First-principles data

When a complex of a N vacancy defect and a Ti-for-Si substitution in beta-trisilicon tetranitride (charge -3, spin 1, on the N site with 3 Si at a mean 1.74 Å, about Cs symmetry, nucleus: N with 3 Si at 1.71 to 1.83 Å, 3.76 Å from the atom with the most spin, mean of 2 alike) is calculated with r2SCAN on HSE06 geometries (remark: the ground state is unsure; in a test radical the isotropic part was over 25% off the all-electron value), the a_iso(¹⁴N) is 6.25 MHz and the ¹⁴N dipolar HFCC A_dip (A∥ = A_iso + 2A_dip) is 0.37 MHz.